| crystal | space group | functional | E_mix (ref. HfO2 and TiO2, both C2/m) [meV/atom] |
|---|---|---|---|
| HfO6Ti2 | C2, no. 5 | SevenNet-l3i5 (machine-learned potential) | 11.43 |